Task: estimate the PET-OMAD-S (machine-learned potential) result for Nb2Cd3SbP3 (space group R3m) (remark: doubtful: the cell and its end members may not have kept one structure).
Answer: alloy formation enthalpy from the P-43m parent compounds Nb2Cd3P4 and Nb2Cd3Sb4 -20.55 meV/atom

Q: What does LAK give for Nb2Cd3Sb2P2 (space group Cmm2) (remark: doubtful: it includes the strain energy of another functional's geometry)?
A: The alloy formation enthalpy from the P-43m parent compounds Nb2Cd3P4 and Nb2Cd3Sb4 is -13.62 meV/atom.